According to r2SCAN meta-GGA, SrRh$_2$Se$_4$ [P2/c] has a formation energy of -1.01 eV per atom.

According to r2SCAN meta-GGA, the Fe$_2$UO$_6$ (11$\bar{2}$0) surface [P$\bar{3}$1m] has a surface formation energy of 0.92 J m-2.

According to r2SCAN+rVV10, ScTi2Se6 [P-31m] (element: Mg) has a gravimetric capacity when filled with Mg of 84 mAh/g.

According to r2SCAN meta-GGA, Ca$_2$CuIn [Pmmn] has a formation energy of -0.27 eV per atom.

According to r2SCAN meta-GGA, CuGa2VN4 [Pmn21] has a calculated bandgap energy of 0.92 eV.

At the r2SCAN meta-GGA level, Sr$_3$ZrSe$_5$ [Fmmm] shows a total magnetic moment per atom of 0.00 μB/atom.

At the r2SCAN+rVV10 level, Ti4Te5 [C2/m] shows a ρ$_{calc}$ of 6.18 g cm⁻³, a ΔE vs. competing phases of 12 meV per atom, an atomisation energy per atom of 4.43 eV per atom and a total density of states (TDOS) at E$_F$ of 0.52 per eV per atom.

At the r2SCAN+U level, Ag3NiNbO5 [P-1] (remark: the magnetic order is undecided) shows a largest atomic magnetic moment of 1.68 μ_B and a magnetisation μ$_{0M}$ of 0.00 T.

According to r2SCAN+U+rVV10, Sr$_4$Mn$_2$NCl$_9$ [P$\bar{4}$2$_1$m] has a ρ$_{calc}$ of 3.23 g cm⁻³ and a ΔE vs. competing phases of 47 meV per atom.

According to r2SCAN+rVV10, Cu$_2$HgRuSe$_4$ [P2$_1$/c] has a ρ$_{calc}$ of 7.83 g cm⁻³, a ΔE vs. competing phases of 177 meV per atom and an atomisation energy per atom of 3.46 eV per atom.

According to r2SCAN+rVV10, SiC [R$\bar{3}$m] has a total magnetic moment per atom of 0.00 μB/atom.

According to r2SCAN meta-GGA, TiC$_8$ [P6/mmm] has a largest atomic magnetic moment of 1.11 μ_B, a magnetisation μ$_{0M}$ of 0.00 T, a magnitude of the spin polarisation P at the Fermi energy of 0.00 % and a ferromagnetic stabilization energy relative to the lowest competing magnetic order of -26 meV per magnetic atom.

At the r2SCAN meta-GGA level, the Mn$_2$Fe$_5$GaN$_8$ (011) surface [Cm] shows a surface formation energy of 1.39 J m-2.

According to r2SCAN meta-GGA, InIrO [P1] has a formation energy of -1.00 eV per atom.

At the r2SCAN+U level, NiCoScF$_7$ [Pna2$_1$] shows a formation energy of -3.09 eV per atom.

At the r2SCAN meta-GGA level, SrSc$_2$SiO$_6$ [C2/c] shows a ρ$_{calc}$ of 3.89 g cm⁻³, a ΔE vs. competing phases of 112 meV per atom and an atomisation energy per atom of 6.61 eV per atom.